Computed values

compound & space group & system & functional & remark & mean Fermi velocity [×10⁵ m/s] \\
\hline
monoclinic La$_4$B$_2$CI$_5$ & C2/m & r2SCAN-relaxed structure, b < c < a & r²SCAN & without dispersion, so weakly bound layers or chains may lie too far apart & 5.33 \\
hexagonal MoNiP$_2$ & P6$_3$/mmc & r²SCAN geometry & PBEsol & - & 4.78 \\
ZrRhP & Pnma & r2SCAN structure, axes b < a < c & r²SCAN & its Fermi surface is small, so slight doping could change this greatly & 3.15 \\
Li2CuSn & F-43m & r2SCAN structure & PBEsol & - & 10.2 \\
YCd3 & Cmcm & r2SCAN structure, axes c < a < b & r²SCAN & - & 6.98 \\
tetragonal Li$_2$AgSn$_2$ & I4$_1$/amd & r²SCAN geometry & r²SCAN & - & 8.95 \\
tetragonal LiRhSn$_4$ & I4/mcm & r²SCAN geometry & r²SCAN & - & 7.53 \\
hexagonal Zr$_5$Sn$_3$P & P6$_3$/mcm & r²SCAN geometry & r²SCAN & - & 3.75 \\
hexagonal Laves phase TaCr$_2$ & - & r²SCAN geometry & LAK & - & 3.04 \\
orthorhombic Y$_3$Os$_8$B$_6$ & Fmmm & r2SCAN-optimized geometry with lattice parameters a < b < c & r2SCAN+SOC & - & 2.37 \\
cubic Ti$_3$AlC & Pm-3m & r²SCAN geometry & r²SCAN & the lattice has imaginary phonons at 295 K in one or more functionals & 3.30 \\
orthorhombic Lu$_3$Cu$_3$Ga$_8$ & Immm & r2SCAN-optimized geometry with lattice parameters a < b < c & PBEsol & - & 5.10 \\
orthorhombic BaPd$_4$B & Pnma & r2SCAN cell and atomic positions, with c > a > b & r²SCAN & - & 5.01 \\
tetragonal YCuP$_2$ & P4/nmm & r²SCAN geometry & r²SCAN & - & 10.7 \\
orthorhombic SrZn$_5$ & Pnma & r2SCAN-relaxed structure, b < c < a & HSE06 & - & 6.29 \\
monoclinic Pt$_5$P$_2$ & C2/c & r2SCAN-relaxed structure, b < c < a & LAK & - & 4.82 \\
tetragonal BaMg$_2$Ge$_2$ & I4/mmm & r²SCAN geometry & LAK & - & 4.69 \\
Nb3Ir & Pm-3n & r2SCAN structure & PBEsol & - & 4.19 \\
ScAu & Pm-3m & r2SCAN structure & r2SCAN+SOC & the lattice has imaginary phonons at 295 K in one or more functionals & 6.34 \\
tetragonal CaRu$_2$Ge$_2$ & I4/mmm & r²SCAN geometry & r2SCAN+SOC & - & 4.20 \\
cubic Li$_2$AuIn & F-43m & r²SCAN geometry & r²SCAN & - & 11.5 \\
tetragonal Cs$_5$Hg$_{19}$ & I4/m & r²SCAN geometry & PBEsol & - & 4.69 \\
trigonal Ti$_6$O & P-31c & r²SCAN geometry & HSE06 & - & 3.19 \\
tetragonal Ir$_3$Si & I4/mcm & r²SCAN geometry & r²SCAN & - & 2.61 \\
La4Rh3 & I-43d & r2SCAN structure & r2SCAN+SOC & - & 2.79 \\
CaBe2Ge2-type SrPd$_2$Sb$_2$ & - & r²SCAN geometry & PBEsol & - & 5.95 \\
cubic TaC & - & r²SCAN geometry & LAK & - & 10.6 \\
rhombohedral La$_3$Pt$_4$ & R-3 & r²SCAN geometry & PBEsol & - & 3.65 \\
tetragonal Nb$_3$Si & I-4 & r²SCAN geometry & PBEsol & - & 1.66 \\
hexagonal ZrPtGa & P-62c & r²SCAN geometry & LAK & - & 2.69 \\
monoclinic Ca$_5$Au$_2$ & C2/c & r2SCAN-relaxed structure, b < c < a & r2SCAN+SOC & - & 3.37 \\
Rh3Te2 & Cmcm & r2SCAN structure, axes a < c < b & PBEsol & - & 4.30 \\